Calculated properties

## IrSbSe4 (P2_1/c), (001) surface plane
r2SCAN+rVV10 results
ionization energy: 4.93 eV

## IrSr3 (Cmcm), wavelength: 800, thickness: 10
r2SCAN results
b* value: 5
chroma C*: 5
total solar absorptance of a smooth, flat surface: 49 %
luminous transmittance in daylight (10 nm film): 39 %
hyperbolic bandwidth: 0.00 eV
ΔR between polarizations at 800 nm: 15 points

## Sr4SbAsO (I4mm)
HSE06 results
computed Eg: 1.76 eV

## Fe4NiLi3O8 (P-4m2)
r2SCAN+U results
crystal density: 4.94 g/cm^3
energy relative to the most stable decomposition products: 55 meV per atom

## HgGa4As4S (Cm)
r2SCAN results
modulus of rigidity (G): 39 GPa
Young's modulus (Y): 98 GPa

## Cs2RbTe3 (C2/m)
HSEsol results
total magnetic moment per atom: 0.00 μB/atom

## Al2Zn3Te6 (R3)
r2SCAN+rVV10 results
bulk elastic modulus: 39 GPa

## Sn2In6Pd (C2), (100) surface plane
r2SCAN+rVV10 results
workfunction: 4.18 eV

## Ti5N4 (C2/m)
r2SCAN results
total magnetic moment per atom: 0.00 μB/atom

## InBa3N (C2/m)
r2SCAN results
bulk elastic modulus: 20 GPa

## HgZnSe2 (P-4m2)
r2SCAN+rVV10 results
r2SCAN-BTE phonon thermal conductivity at room temperature, maximised over all directions: 1.75 W/(m K)

## Ga3Co2Y (Cmcm)
r2SCAN+DMFT at 600 K with a fixed double counting, paramagnetic, from the conductivity under 0.5 eV results
DMFT plasma energy from the partial conductivity sum rule with a cutoff of 0.5 eV: 4.04 eV

## BaSn2O5 (Pbam), temperature: 300, mass of: O, mass: 32.3
Boltzmann equation in the hybrid HSE06, with O's mass set to 32.3 results
average lattice thermal conductivity at room temperature from the Boltzmann transport equation (HSE06, mass of one element changed): 5.91 W/(m K)
lattice thermal conductivity along the most conductive direction at room temperature from the Boltzmann transport equation (HSE06, atomic mass of one element changed): 6.75 W/(m K)
lattice thermal conductivity along the least conductive direction at room temperature (BTE, HSE06, atomic mass of one element changed): 4.52 W/(m K)
HSE06 BTE anisotropy factor of κ_lat (max/min over directions) at room temperature with the mass of one atomic species changed: 1.50
isotopically pure κ_lat at room temperature (orientational average, phonon BTE, HSE06, mass substitution on one element): 5.99 W/(m K)
mean relative phonon linewidth at room temperature (BTE, HSE06, one element's mass changed): 1.28 %

## Y4Ge2N (I4/mmm)
r2SCAN results
bulk elastic modulus: 89 GPa

## MgTiVP3O12 (R3c), temperature: 300
Boltzmann equation in the hybrid HSE06 results
avg. phonon linewidth/frequency (300 K, BTE, HSE06): 2.32 %
relative weight of the Wigner coherence term in κ_lat at room temperature (BTE with the HSE06 hybrid functional): 21.52 %

## γ2-Al8Mn5
r2SCAN+DMFT at 600 K with a fixed double counting, paramagnetic, from the conductivity under 0.5 eV results
DMFT plasma energy from the partial conductivity sum rule with a cutoff of 0.5 eV: 3.09 eV

## In6Se7 (P2_1/m), temperature: 600, bands: hse06, doping: 19
Boltzmann transport in two models of scattering (r2SCAN's bands fitted to HSE06's, with spin-orbit coupling) results
two-signed thermopower at 600 K: 0.0 uV/K

## InGeO3 (P-31m)
r2SCAN results
computed smallest direct band-gap energy Eg,dir: 2.18 eV

## CoFe5 (P4/mmm), (201) surface plane
r2SCAN results
workfunction: 3.87 eV

## HfZnN2 (Pna2_1), (010) surface plane
r2SCAN results
surface formation energy: 1.80 J/m2

## Y3Ge2 (P4/mbm)
optB86b-vdW results
total magnetic moment per atom: 0.00 μB/atom

## Zr2InTe4 (P2/m)
r2SCAN results
crystal density: 5.62 g/cm^3
energy relative to the most stable decomposition products: 35 meV per atom
cohesive energy of the solid: 4.15 eV/atom
D(EF): 0.40 per eV per atom

## α-manganese molybdate, gap: own, wavelength: 193, period: 100, width: 30, height: 150
Meep, on r2SCAN+U results
extinction ratio of the wire-grid polariser at a wavelength of 193 nm: 21.4 dB
pass-axis transmittance of the wire grid at 193 nm: 31 %

## VCdAgO4 (Pnma)
r2SCAN+rVV10 results
total magnetic moment per atom: 0.00 μB/atom